Computed values

Formula	Symmetry	Case	Method	Remark	Work function [eV]
(11-20) rhombohedral Si2CGe surface	R3m, #160	d_slab = 5.3 Å	GGA-PBEsol	-	5.01
SrBiS2F	-	As substituting for S (4-fold site) in a sheet, 12.5% As	WC	doubtful	5.30
(110) tetragonal WGeSi surface	I4mm, #107	d_slab = 9.2 Å	GGA-PBE	-	4.37
(100) monoclinic Ag2Pd surface	C2/m, #12	d_slab = 4.2 Å	GGA-PBE	-	4.49
rhombohedral CrTiI6	R3, #146	sheet, 2-layer	PBE+D3(BJ)	-	4.72
cadmium(II) oxide	-	sheet	GGA-PBE	-	4.26
orthorhombic FeMnPBr	Pmm2, #25	sheet, number of layers: 1	LDA	doubtful	5.38
Cr2PAs	Pmn21	(100) surface, 9.3 Å film	PW91	doubtful	4.50